* orthorhombic Ba3In2Ge2 (space group #71), (100) slab, 4.5 Å thick film: WC electron work function 2.08 eV
* Ca3PBr2Cl (space group P4/mmm): DFT (r2SCAN) orientationally averaged effective hole mass (harmonic average) 0.462 m₀, Hill shear modulus 27.75 GPa, E_VRH 68.00 GPa, mixing enthalpy with respect to Pm-3m Ca3PBr3 and Pm-3m Ca3PCl3 4.601 meV per atom, ν_VRH 0.225, longitudinal sound velocity vl (polycrystalline) 5.169 km s⁻¹
* tetragonal Zr2CoNi3Si4 (space group #115), neutral V_Ni (4-fold site), 40-atom host supercell: DFT-PBEsol average nearest-neighbor outward relaxation at the defect site -0.245 Å, displacement d_max of the most displaced host atom 0.247 Å
* monoclinic AgGaSe2O8 (space group #12): RS-DDH calculated widest gap in the density of states around EF 4.419 eV, calculated E_gap (HOMO-LUMO) 4.419 eV
* monoclinic InAl2As3 (space group #9): DFT (r2SCAN) V/N 24.5 Å3/atom
* monoclinic Sc5SiS5 (space group #12): DFT-PBEsol N(E) within ~0.4 eV of EF 0.211 states/eV per atom
* Hf4ZnGaN2 (space group P-6m2), neutral Hf vacancy (site 2 of 2), 32-atom cell: DFT (r2SCAN) N(E) within ~0.4 eV of EF 0.355 states/eV per atom
* tetragonal NbCo9Al2 (space group #123), neutral V_Co (site 2 of 4), 48-atom host supercell: DFT-PBEsol average nearest-neighbor outward relaxation at the defect site -0.031 Å, displacement d_max of the most displaced host atom 0.119 Å
* MnCuGa, slab model of the (11-20) surface, ~8 Å thick, outermost Cu replaced by Ag: HISS net magnetization 1.36 μB per atom
* monoclinic Hf2ZrSe4Te2 (space group #8), two-dimensional crystal, layer count 1: rev-vdW-DF2 calculated E_gap 0.00 eV
* γ-TiAl, As_Al, x_As = 6.25%: hybrid DFT (HSE06) N(E) within ~0.4 eV of EF 0.540 states/eV per atom
* monoclinic Mg5Pd6Sn (space group #10), Zn_Pd (next to 7 Mg, 6 Pd and 1 Sn), 1-in-12 replacement: DFT-PBEsol substitutional energy 1.15 eV
* monoclinic InGaS2 (space group #11), (010) slab, 11.0 Å thick film: HISS (remark: doubtful: it includes the strain energy of another functional's geometry) specific surface energy 0.26 J/m²
* SnGe5 (space group P21/m), (001) surface, 10.1 Å film, hydrogen-capped: MS0 electron affinity χ 4.29 eV
* orthorhombic Sr2CaPd3Sb4 (space group #21), In_Pd (8-fold site), 1-in-9 replacement: r2SCAN-L (remark: doubtful: it includes the strain energy of another functional's geometry) substitutional energy 0.22 eV
* Hf3Zr2S4Se6, Sb_Hf (next to 6 Se) in a sheet, 1-in-6 replacement: hybrid DFT (HSE06) (remark: doubtful) net spin magnetisation per cell 0.000 μ_B, maximum local spin moment 0.000 μ_B